PBE gives trigonal Si6Sn3GeC2 [P3] (remark: doubtful) a mean electron mass of 0.35 m_e. LDA predicts that rhombohedral ScAlO3 [R3c] has a mean electron mass of 3.20 m_e. PBEsol gives monoclinic In3Al3Sb2P2As2 [Cm] a mean electron mass of 0.09 m_e. rev-vdW-DF2 predicts that 2H-WTe2 has a mean electron mass of 0.42 m_e. r2SCAN+rVV10 predicts that rhombohedral Be3ZnSSe3 [R3m] has a mean electron mass of 0.39 m_e. rev-vdW-DF2 gives a two-dimensional structure of monoclinic ordered SnS1.5Se0.5 [Cm] (2-layer-thick film) a mean electron mass of 0.37 m_e. PBEsol gives monoclinic In4BrClI2 [Cm] a mean electron mass of 0.18 m_e. PBEsol predicts that hexagonal PbHfSi3O9 [P-6c2] has a mean electron mass of 1.59 m_e. revPBE gives Li3Al2GaO6 [C2/m] a mean electron mass of 0.49 m_e. r2SCAN+D3(BJ) gives monoclinic In2Ga2P2SbAs [Pm] a mean electron mass of 0.07 m_e. r2SCAN+D3(BJ) gives monoclinic Na3BSe3 [C2/c] a mean electron mass of 1.53 m_e. r²SCAN predicts that monoclinic TiGe2O6 [C2/c] has a mean electron mass of 1.83 m_e.